Simulation summary

r2SCAN ΔSCF on r2SCAN+rVV10 geometries run on fluorinated monoclinic HfO2(-111), with 18.3 F per nm², surface Hf atom (bonded to 3 O and 4 F, and to S of the adsorbate; 2.1 Å below the adsorbate-free surface's top heavy atom) beside intact adsorbed H2S, coverage 0.76 per nm² (remark: its lab check passed, but had no case like this; the surface is metastable, as it has a lower form; its calibration, in a metal, may not carry over; a bond of the surface opens; less sure for a transition metal in a compound) finished: core-level Hf 4f7/2 binding energy (from the vacuum level of the adsorbate-free surface, calibrated to one measured line) = 24.75 eV
r2SCAN meta-GGA run on Pd (palladium) [Fm3̄m, cubic], Iᵢ, lowest-energy site, I coordinated by 10 Pd, host Pd pushed off lattice sites (remark: run without spin, though r2SCAN would give the crystal moments) finished: shortest I-Pd distance = 2.33 Å, distance of I from the nearest ideal Pd site (a vacated one) = 1.02 Å
optB88-vdW//rev-vdW-DF2 run on reaction IrCp(CO)2* → Ir(cyclo[CCHCHCHCH])(CO)2* + H* on Ir(111) precovered with 5.6 CO per nm², simulation cell of 1.61 nm² in the surface plane (remark: the same calculation in rev-vdW-DF2 missed its lab check on clean surfaces' barriers) finished: energy of the transition state relative to the gas-phase reactant = -1.67 eV, energy of the transition state less that on the clean surface, both relative to the gas = 0.98 eV
ωB97M-V//ωB97X-D3(BJ) run on gas-phase dissociative electron attachment e⁻ + Zr(OMe)4(NCMe) → Zr(OMe)3(NCMe)⁻ + OCH3, NCMe: acetonitrile (remark: not checked against measurements) finished: thermochemical threshold energy at 0 K = 2.64 eV
HSE06 on r2SCAN geometries run on a-GaZnO (Ga:Zn = 1:1), O atom (bonded to 2 Ga and 1 Zn; 3.29 Å from the defect) at an O vacancy holding one H (charge +1; as H on metal; the missing O was bonded to 2 Ga and 1 Zn; nearest metals Ga at 1.8 Å, Zn at 2.1 Å, Ga at 2.8 Å, Zn at 2.9 Å and Ga at 3.2 Å) (remark: such values missed their lab check; a learned potential made the glass) finished: quadrupole coupling C_Q of ¹⁷O = 4.79 MHz
HSE06 on r2SCAN+rVV10 geometries run on Pca2_1 ZrO₂ (010) slab in vacuum (6 cation layers), polarization along c, HCl adsorbed on both sides, 1 per side per 27 Å² surface cell (remark: not checked against measurements; the bare film is only metastable) finished: energy change from the bare film (per HCl taken up, negative if favorable) = -1.861 eV
r2SCAN+rVV10 run on β-ZrF4(100) with one added ZrF4 unit, ligand transfer F* + HBr → Br* + HF, which hands Br to the added Zr atom (originally bonded to 6 F), 1.54 nm² cell (remark: not checked against measurements) finished: energy of the most strongly bound state found (relative to the separated reactants) = -0.64 eV, reaction energy (from the most strongly bound state found to the separated products) = 0.91 eV
binary-encounter-Bethe (BEB) theory on G0W0 levels//ωB97X-D3(BJ) run on gaseous YCl2(NHtBu), name: (tert-butylamido)dichloroyttrium (remark: not checked against measurements) finished: total electron-impact ionization cross section at 70 eV = 25.6 Å², total electron-impact ionization cross section at 100 eV = 24.7 Å², total electron-impact ionization cross section at 200 eV = 19.3 Å², total electron-impact ionization cross section at 500 eV = 11.1 Å², total electron-impact ionization cross section at 1000 eV = 6.71 Å²
optB88-vdW on rev-vdW-DF2 geometries run on bare Au(111), ordered monolayer of the alkyne C14H26 (R-C≡CH → RCC* + ½ H2, R = dodecyl), 3.92 molecules per nm², 2 per cell (remark: not checked against measurements; noisy by about 0.05 eV; without the herringbone reconstruction) finished: work function of the uncoated surface = 5.51 eV
CCSD(T)//ωB97X-D3(BJ) run on the gas-phase dissociative ionization e⁻ + ScH(NMe2)2 → Sc(NMe2)2 + H⁺ + 2 e⁻ (remark: not checked against measurements) finished: thermochemical threshold energy at 0 K = 16.81 eV
r2SCAN + T-matrix and Boltzmann transport run on B4 zinc oxide, Nᵢ, charge state +1, 2 unpaired electrons, free-carrier scattering neglected, defect concentration 1 × 10²⁰ cm⁻³, T = 300 K, RTA (remark: this method missed its lab check on dopants that give free carriers; the defect's scattering is probably a little low; leaves out scattering by the defect's spin or reorientation; rough, as an atom is too loosely held to be harmonic) finished: phonon frequency (below which 50% of the heat is carried) = 1.9 THz, phonon mean free path (below which 50% of the heat is carried) = 130 nm
HSE06 hybrid DFT run on silicon adatom on free-standing single-layer 1T-HfS₂ (remark: depends on the cell's size; not checked against measurements) finished: binding energy of the free neutral atom to the sheet (positive if bound) = 1.99 eV